Simulation summary

compound  symmetry  method  result
BeFe₂Mn₄Si₂  Amm2  DFT (r2SCAN)  D_calc 6.03 g/cc; E_coh 4.15 eV per atom; total density of states (TDOS) at EF 0.40 per eV per atom
Fe₂Se₂Tl  Cmcm  DFT (r2SCAN)  D_calc 7.22 g/cc; E_hull (compound itself excluded from the hull) 25 meV/atom; E_coh 3.66 eV per atom